First-principles data

the gas-phase dissociation GaCpMe2 → GaCpMe + CH3 was studied in CCSD(T)//ωB97X-D3(BJ) (remark: not checked against measurements), where its bond strength (BDE, 0 K) equals 3.15 eV. Within r2SCAN+rVV10, the band of the O-H stretch of OH bonded to Hf and Si (one mode per cell) at the reacting site before the step O-HfCl2(OH)* + H2O → O-HfCl(OH)2* + HCl (earlier: HfCl4 binds at O-H and loses Cl as HCl, then H2O replaces the grafted group's Cl with OH, releasing HCl) on α-cristobalite SiO2(101) with 4.9 single silanols per nm² (1.6 nm² cell) (remark: such values missed their lab check in r2SCAN+rVV10) is found to have a harmonic wavenumber of 3700 cm^-1, an anharmonic wavenumber ν̃_anh (Morse approximation) of 3511 cm^-1 and a harmonic wavenumber after deuteration (H → D) of 2693 cm^-1. Mg substituting for Si at the (113) twin boundary in C54 TiSi2 (one solute atom per 0.72 nm², with a the shortest axis and c the longest) was studied in PBEsol (remark: not checked against measurements; the fracture surfaces are metastable), where its Rice-Wang change in work of separation per solute atom, solute at its most stable site on either fracture surface (negative if embrittling) equals -0.25 eV. Within HSE06, a Sn–Ca defect pair (Sn$_{Ga}$–Ca$_{Ga}$) in GaN (gallium nitride) (in its lowest form at each charge) (remark: not checked against measurements) is found to have a defect relaxation volume for q = 0 of 17.2 Å3, a biaxial strain coefficient of the formation energy, (001) plane, tensile strain positive, charge state q = 0 of -382 meV/%, a lowest slope of formation energy vs. tensile strain among defect orientations, uniaxial stress along [100], charge 0 of -131 meV/% and a highest slope of formation energy vs. tensile strain among defect orientations, uniaxial stress along [100], charge 0 of -129 meV/%. Within LAK on r2SCAN geometries, an O atom (bonded to 3 Ga and 1 Zn; to 2 Ga and 1 Zn without the defect; 3.33 Å from the defect) at an O vacancy holding one H (charge +1; as H on metal; the missing O was bonded to 1 In, 1 Ga and 1 Zn; nearest metals Ga at 1.9 Å, In at 2.2 Å, Zn at 2.2 Å, Ga at 3.4 Å and Ga at 3.6 Å) in amorphous In-Ga-Zn oxide (In:Ga:Zn = 1:4:1) (remark: such values missed their lab check; a learned potential made the glass) is found to have a ¹⁷O quadrupolar coupling constant C_Q of -2.59 MHz. the Si-Si bond-breaking attack of NH$_2$O⁻(aq) on the SiH$_2$(OH)-SiH$_3$ cluster model of silicon (3 further explicit waters, etchant at 1 mol/L, associative path) was studied in PBE0-D3(BJ)/SMD//B3LYP-D4 (remark: this method missed its lab check), where its relative free energy of the product complex (PC) at 25 °C, with the sum of the isolated reactants set to zero equals -86.9 kJ/mol. TS1 for Ge-O cleavage of Ge(OGeH$_3$)$_2$(OH)-OGeH$_3$ (GeO$_2$ cluster model) by aqueous F⁻ (3 further explicit waters, etchant at 1 mol/L, associative path; at this point: Ge-F forms) was studied in ωB97M-V/SMD//B3LYP-D4, where its Ge–O(leaving group) Wiberg bond index equals 0.72, its IAO partial charge of the central Ge equals 1.71 e, its q$_{IAO}$(leaving O) equals -0.96 e and its Wiberg index for the partially formed Ge-F bond equals 0.14. A F–vacancy defect pair (F$_{i}$–V$_{Ge}$) in Ge (germanium) (at the measured lattice, charge 0, spin 1/2, about Cs symmetry, nucleus: Ge with 4 Ge at 2.45 Å, 4.0 Å from the atom with the most spin) was studied in r2SCAN on HSE06 geometries (remark: sensitive to the k-mesh; rough, as it's sensitive to the k-mesh; the isotropic part lacks core polarization), where its isotropic hyperfine coupling A$_{iso}$ of the ⁷³Ge nucleus equals -19.8 MHz and its ⁷³Ge anisotropic hf coupling A$_{aniso}$ (A∥ = A$_{iso}$ + 2A_aniso) equals -2.41 MHz. Within rev-vdW-DF2, the reaction Rh(acac)(cod)* → Rh(acac)* + cod* on Rh(111) precovered with 7.6 O per nm² (1.57 nm² cell, acac: acetylacetonate, cod: 1,5-cyclooctadiene) (remark: this method missed its lab check on clean surfaces' barriers; the layer has a lower arrangement that the search missed; the layer rearranges into a higher form than its reference, and a lower one may exist; the search may have missed a lower arrangement of the layer; the clean surface's value is doubtful; only an estimate, as no saddle converged) is found to have a ΔE$_a$,app (covered − clean), with gas-phase reference states of 0.78 eV. the gas-phase dissociative electron attachment e⁻ + CoCp(CO)(thf) → CoCp(CO)⁻ + THF (thf: tetrahydrofuran) was studied in B2GP-PLYP-D3(BJ)//ωB97X-D3(BJ) (remark: not checked against measurements; a ground state's spin is unsure; spin-contaminated), where its thermochemical threshold E$_{th}$(0 K) equals -0.54 eV. Within rev-vdW-DF2, the band of the N-C stretch of CH3 bonded to N (mixed with the C-C stretch of CH3 bonded to C; the 3rd highest in wavenumber of 3 such; 2 modes per cell) at the reacting site after the step N-H* + Hf(NEtMe)4 → N-Hf(NEtMe)3* + HNEtMe on NH$_2$/H-terminated AlN(10-10) (one NH$_2$ on each surface Al, one H on each surface N) (0.9 nm² cell) (remark: not checked against measurements; the product may have lower forms) is found to have an integrated IR absorption intensity per cell, polarised along the surface normal of 5.0 km/mol. An O atom (bonded to 2 Si at 1.62 to 1.63 Å with an angle of 149°; 2.7 Å from the defect's centre; at the Si0.75Ge0.25/SiO2 interface at the channel's lower face) at a Si dangling bond (backed by two Ge and one O) with added CH3 (charge 0; 1.1 Å into the amorphous SiO2 from the Si0.75Ge0.25/SiO2 interface at the channel's lower face) in a stack of HfO$_2$/SiO$_2$/Si$_{0.75}$Ge$_{0.25}$(001) (channel strained to Si) was studied in PBEsol ΔSCF on HSE06 geometries (remark: atoms' shifts narrowly missed their lab check; one small model of the interface; the alloy is an ordered stand-in), where its shift in the oxygen 1s binding energy from its average in the interior of the amorphous SiO$_2$ on the channel's upper face in the structure without the defect equals -1.24 eV, its initial-state (ground-state) contribution to the O 1s CLS vs. the mean line in defect-free amorphous SiO$_2$ on the upper face of the channel equals -0.26 eV and its screening contribution to the O 1s CLS vs. the mean line in defect-free amorphous SiO$_2$ on the upper face of the channel equals -0.98 eV. Within PBE0-D3(BJ) on r2SCAN+rVV10 geometries, one He atom in BSG oxide with a 4:15 B-to-Si atomic ratio (simulation cell Si$_{30}$B$_8$O$_{72}$) (at one cell's lowest site, centred 3.18 Å from the nearest atom of the undisturbed glass, closest contact He to O 3.19 Å) (remark: not checked against measurements; the glass is a bond-switching model) is found to have an incorporation energy relative to the isolated gas species (negative if bound) of -0.06 eV. the splitting of the silicon–hydrogen bond of Si(GeH$_3$)$_3$–H (a cluster mimicking SiGe) by the NH$_2$O⁻ anion in water (3 further explicit waters, etchant at 1 mol/L, associative path) was studied in PBE0-D3(BJ)/SMD//B3LYP-D4 (remark: this method missed its lab check), where its effective activation Gibbs energy at 25 °C (maximum rise above the lowest preceding minimum, reactants included) equals 74.5 kJ/mol and its decadic logarithm of the Eyring–Polanyi rate per bond in s⁻¹ at 25 °C with etchant at 1 mol dm⁻³ equals -0.3. Within RPBE//rev-vdW-DF2, the reaction Al(CH3CH(CH2)CH3)2I* → Al(CH3CH(CH2)CH3)I* + CH3CH(CH2)CH3* on Al/Cu-terminated θ-CuAl2(101) is found to have an activation barrier relative to the adsorbed reactant of 0.51 eV and an energy of the activated complex relative to the reactant in the gas phase of 0.32 eV. Within rev-vdW-DF2, the reaction Ru(CH2CHCHCH2)(PhEt)* → Ru(CH2CHCHCH)(PhEt)* + H* on Ru(10-11) (PhEt: ethylbenzene) (remark: this method missed its lab check) is found to have an energy of the activated complex relative to the reactant in the gas phase of -4.70 eV. Within HSE06 ΔSCF on r2SCAN+rVV10 geometries, an F atom (in F5W; bonded to W, and to In of the surface; one of 2 alike) of the adsorbed product of the step O-H* + WF6 → O-WF5* + HF on hydroxylated (111) surface of bixbyite-type In$_2$O$_3$ with a bridging OH coverage of 3.4 nm⁻² (coverage 0.56 per nm²) (remark: not checked against measurements; the product may have lower forms) is found to have a F 1s binding energy minus that of F bonded to W in gaseous WF$_6$ of -3.03 eV. Within HSE06, La on Zr's site next to a vacancy of O in ZrSiO4 [I41/amd] (charge -2, spin 1/2, about Cs symmetry, nucleus: O with 1 Si at 1.62 Å, 1 Zr at 2.10 Å and 1 La at 2.47 Å, 5.19 Å from the atom with the most spin, mean of 2 alike) is found to have a net p-electron spin within the atom's projector augmented-wave sphere of 0.005 electrons. A free-standing (001) slab, 0.59 nm thick, of TaAs (tantalum arsenide) [I4$_1$md, no. 109] (4 atomic layers, unlike faces with the top one Ta-terminated, with 8.4 N atoms/nm² adsorbed in an ordered layer on the top face, 300 K, current along the less conductive in-plane <100> axis) was studied in r2SCAN (remark: not checked against measurements), where its ballistic conductance per unit width for a Fermi level shift of -0.2 eV equals 4.52 G₀/nm, its ballistic conductance per unit width for a Fermi level shift of -0.1 eV equals 5.31 G₀/nm, its ballistic conductance per unit width for a Fermi level shift of +0.1 eV equals 3.71 G₀/nm and its ballistic conductance per unit width for a Fermi level shift of +0.2 eV equals 2.86 G₀/nm. a substitutional tungsten impurity at the Σ5 (310)[001] symmetric tilt grain boundary in face-centered cubic copper (one W atom per 0.20 nm² of boundary, pulled along its normal at 0 K with the lateral lattice held, 40-site bicrystal 3.6 Å across at its narrowest with boundaries 12 Å apart, strain counted from the clean bicrystal's length, tension positive) was studied in RPBE, where its normal stress at 0% strain equals 0.5 GPa, its normal stress at 3% strain equals 4.8 GPa, its normal stress at 6% strain equals 8.4 GPa, its normal stress at 9% strain equals 11.3 GPa, its normal stress at 12% strain equals 13.6 GPa and its normal stress at 15% strain equals 15.2 GPa. Within HSE06 on r2SCAN geometries, an In atom (bonded to 6 O; 3.61 Å from the defect) at interstitial H (charge -1; as H on metal; nearest metals Zn at 1.6 Å, Zn at 1.7 Å, In at 3.3 Å, Zn at 3.5 Å and In at 3.6 Å) in amorphous In-Zn oxide (In:Zn = 1:1) (remark: such values missed their lab check, which had only other elements; a learned potential made the glass; usually not the lowest form at this charge) is found to have a ¹¹⁵In nuclear quadrupole coupling constant (C_Q) of -189 MHz. The recoil ejection of OH from the surface of chlorinated α-Al2O3(0001), with 5.1 terminal Cl and 5.1 bridging OH per nm² (kick along the outward normal to the group OH as a whole, which has 3 O-Al bonds to the surface and whose O lies 2.63 Å below the highest atom, 1.37 nm² cell at 0 K, one trajectory after a recoil of 10.66 eV) was studied in r2SCAN molecular dynamics, where its normal kinetic energy of OH at 63.67 fs equals 1.01 eV, its normal kinetic energy of OH at 78.91 fs equals 0.91 eV and its normal kinetic energy of OH at 94.5 fs equals 0.88 eV. The etch step *RuCl + *Cl → RuCl2(g) (the Ru is an adatom, and takes Cl from the terrace) on RuAl(110) with 4.0 Cl per nm² on its terrace (1.00 nm² cell) was studied in RPBE//r2SCAN+rVV10 (remark: not checked against measurements; its electronic state is in doubt; r2SCAN+rVV10's magnetism here may be an artefact; the open-shell product is less sure; the product is barely a minimum), where its desorption energy (E$_{des}$) of the gas-phase product equals 2.90 eV. A vacancy–Al defect pair (V$_{O}$–Al$_{Y}$) in cubic yttrium oxide [Ia-3, no. 206] (charge -1, spin 1/2, on the Y site with 6 O at a mean 2.28 Å, about C1 symmetry, nucleus: Y with 5 O at 2.24 to 2.36 Å, with the most spin) was studied in r2SCAN on HSE06 geometries, where its spin-up minus spin-down electron count in the atom's Voronoi cell equals 0.221 electrons.